ZrNbAl<sub>4</sub> in F-43m, +1% biaxial (001) strain at constant perpendicular cell length | r²SCAN | electronic density of states near the Fermi level (within about 0.2 eV) 0.371 states/eV per atom | total energy per atom referenced to zero strain 3.471 meV/atom | average in-plane normal stress (+ tensile, − compressive) 3.252 GPa
Ra2YMoO6 in Fm-3m, -1.5% biaxial strain in the (001) plane | GAM | electronic density of states near the Fermi level (within about 0.2 eV) 0.442 states/eV per atom | total energy per atom referenced to zero strain 6.446 meV/atom | average in-plane normal stress (+ tensile, − compressive) -4.116 GPa
Ta<sub>2</sub>TiSiC<sub>4</sub> in P3m1 | vdW-DF3-opt1 | electronic density of states near the Fermi level (within about 0.2 eV) 0.451 states/eV per atom
Sn<sub>3</sub>Si<sub>7</sub> in I-4m2 | LDA | electronic density of states near the Fermi level (within about 0.2 eV) 0.145 states/eV per atom
ZrRuNiZn in Pmmm | vdW-DF | electronic density of states near the Fermi level (within about 0.2 eV) 0.201 states/eV per atom | ⟨v<sub>F</sub>⟩ 4.546 10⁵ m/s
La<sub>2</sub>Ge<sub>2</sub>Se in R-3m, cell parameters taken from La<sub>2</sub>Ge<sub>2</sub>Te | GAM | electronic density of states near the Fermi level (within about 0.2 eV) 0.624 states/eV per atom
ZrTiTe<sub>4</sub> in P2/m, uniaxial strain ∥ [001]: -2% | LDA (remark: doubtful) | electronic density of states near the Fermi level (within about 0.2 eV) 0.382 states/eV per atom
CuPdSrGe₂ in No. 119, under 16 GPa | r²SCAN | electronic density of states near the Fermi level (within about 0.2 eV) 0.414 states/eV per atom
ZnSnBi<sub>2</sub> in I-42d | LDA | electronic density of states near the Fermi level (within about 0.2 eV) 0.107 states/eV per atom
Mo<sub>2</sub>SeTe<sub>3</sub> in Pm, uniaxial strain ∥ [100]: +1.5% | vdW-DF2 | electronic density of states near the Fermi level (within about 0.2 eV) 0.336 states/eV per atom | total energy per atom referenced to zero strain 1.872 meV/atom | σ (uniaxial, tension positive) 1.341 GPa
Zn<sub>7</sub>P in Fm-3m | MN15-L | electronic density of states near the Fermi level (within about 0.2 eV) 0.301 states/eV per atom
IrB<sub>3</sub> in P-6m2 | WC | electronic density of states near the Fermi level (within about 0.2 eV) 0.397 states/eV per atom | ⟨v<sub>F</sub>⟩ 5.828 10⁵ m/s
Nb2W in I4/mmm | PBEsol | electronic density of states near the Fermi level (within about 0.2 eV) 0.942 states/eV per atom | ⟨v<sub>F</sub>⟩ 5.446 10⁵ m/s | directionally averaged bare plasma frequency 7.753 eV | Drude plasma frequency for light polarized in the basal plane 8.086 eV | unscreened plasma frequency along c 7.038 eV | orientationally averaged ρλ figure of merit 5.827 10⁻¹⁶ Ω m²
Ti<sub>2</sub>PdNiZn<sub>2</sub>In<sub>2</sub> in P-4m2 | LDA | electronic density of states near the Fermi level (within about 0.2 eV) 0.521 states/eV per atom
Ni<sub>2</sub>Cu<sub>2</sub>Ge in P-3m1 | MS2 | electronic density of states near the Fermi level (within about 0.2 eV) 0.549 states/eV per atom
Ta3Al in Cmcm | LDA | electronic density of states near the Fermi level (within about 0.2 eV) 0.532 states/eV per atom
CuTa<sub>2</sub>Sb<sub>3</sub> in P-4m2, cell parameters taken from CuZr<sub>2</sub>Sb<sub>3</sub> | MN12-L | electronic density of states near the Fermi level (within about 0.2 eV) 0.595 states/eV per atom
TaMoCN in Pmn21, on the lattice of TaNbCN | r²SCAN | electronic density of states near the Fermi level (within about 0.2 eV) 0.408 states/eV per atom
MgLaScCd in F-43m, +2% uniaxial deformation along [100], cell otherwise fixed | LDA | electronic density of states near the Fermi level (within about 0.2 eV) 1.193 states/eV per atom | ⟨v<sub>F</sub>⟩ 2.588 10⁵ m/s | total energy per atom referenced to zero strain 3.081 meV/atom | σ (uniaxial, tension positive) 1.813 GPa
Nb<sub>2</sub>B<sub>3</sub> in Imm2, cell parameters taken from W<sub>2</sub>B<sub>3</sub> | AM05 | electronic density of states near the Fermi level (within about 0.2 eV) 0.415 states/eV per atom
L12 Cu3Al in Pm-3m | LDA (VWN) | electronic density of states near the Fermi level (within about 0.2 eV) 0.297 states/eV per atom | ⟨v<sub>F</sub>⟩ 10.62 10⁵ m/s
Al<sub>3</sub>B<sub>2</sub>NAs<sub>4</sub> in R3m, cell parameters taken from Ga<sub>3</sub>B<sub>2</sub>NAs<sub>4</sub> | SOGGA | electronic density of states near the Fermi level (within about 0.2 eV) 0.136 states/eV per atom
MoAu in Pmmn | HSE06 | electronic density of states near the Fermi level (within about 0.2 eV) 0.500 states/eV per atom | ⟨v<sub>F</sub>⟩ 5.442 10⁵ m/s
Nb<sub>4</sub>WMo in P-3m1 | r²SCAN | electronic density of states near the Fermi level (within about 0.2 eV) 0.944 states/eV per atom | directionally averaged bare plasma frequency 7.546 eV | Drude plasma frequency for light polarized in the basal plane 7.542 eV | unscreened plasma frequency along c 7.553 eV | orientationally averaged ρλ figure of merit 6.117 10⁻¹⁶ Ω m² | ab-plane ρ × λ 6.144 10⁻¹⁶ Ω m²
MgSrF<sub>2</sub> in R-3m | r2SCAN+rVV10 | electronic density of states near the Fermi level (within about 0.2 eV) 0.273 states/eV per atom | ⟨v<sub>F</sub>⟩ 5.516 10⁵ m/s
Hg<sub>3</sub>S<sub>2</sub>Se in Immm | PBEsol | electronic density of states near the Fermi level (within about 0.2 eV) 0.449 states/eV per atom | isotropic shear modulus μ (Hill approximation) 22.36 GPa | VRH-averaged elastic modulus E 61.20 GPa | Poisson's ratio ν<sub>H</sub> in the Hill approximation 0.369 | longitudinal acoustic velocity (polycrystalline average) 3.318 km s⁻¹ | aggregate shear-wave velocity V<sub>S</sub> 1.513 km s⁻¹
LaCuO<sub>3</sub> in R-3c | SCAN | electronic density of states near the Fermi level (within about 0.2 eV) 0.258 states/eV per atom
YRu<sub>2</sub>Ge<sub>2</sub> in I4/mmm | HSE06 | electronic density of states near the Fermi level (within about 0.2 eV) 0.346 states/eV per atom
Co<sub>3</sub>Zn in P4/mmm | LDA | electronic density of states near the Fermi level (within about 0.2 eV) 1.246 states/eV per atom | ⟨v<sub>F</sub>⟩ 2.453 10⁵ m/s | spin polarisation near the Fermi level -65.02 % | largest local magnetic moment (spin contribution) 1.607 μ_B
V<sub>2</sub>PdAuS<sub>4</sub> in P-3m1 | r2SCAN+SOC | electronic density of states near the Fermi level (within about 0.2 eV) 0.403 states/eV per atom
TiPtNiZn in I-4m2, -2.25% uniaxial strain along [100], other dimensions held | vdW-DF-cx (remark: doubtful: the average over energy may be far from the value at the Fermi level itself, and can even change the other way) | electronic density of states near the Fermi level (within about 0.2 eV) 0.608 states/eV per atom
4H-Ag in P63/mmc, -1.2% uniaxial strain along [11-20] | HISS | electronic density of states near the Fermi level (within about 0.2 eV) 0.231 states/eV per atom | ⟨v<sub>F</sub>⟩ 15.42 10⁵ m/s | σ (uniaxial, tension positive) -0.862 GPa